| formula | symmetry | theory | formation energy per atom [eV/atom] |
|---|---|---|---|
| Li5Mn5O12 | C2/m, #12 | r²SCAN+U | -2.05 |
| Cu2Pt3O8 | P-1, #2 | DFT-r2SCAN | -0.60 |
| NbV2Au2 | I4/mmm, #139 | DFT-r2SCAN | -0.13 |
| Na3PtF7 | Cm, #8 | DFT-r2SCAN | -2.36 |
| BaMn(PO4)ClF | P21/c, #14 | r²SCAN+U | -2.79 |
| Yb3O4Br | Cmcm, #63 | DFT-r2SCAN | -3.21 |
| Rb3AcBi2O6 | P-3m1, #164 | DFT-r2SCAN | -1.95 |
| PdAu5Zn2 | Pbam, #55 | DFT-r2SCAN | -0.22 |
| HgIn2SnI4 | C2/m | r²SCAN+rVV10 | -0.43 |
| Mg4RhPtSi2 | P-6m2 | DFT-r2SCAN | -0.64 |
| MgAlF5 | Immm, #71 | DFT-r2SCAN | -3.81 |
| Pr2Ge2O7 | P1 | DFT-r2SCAN | -2.75 |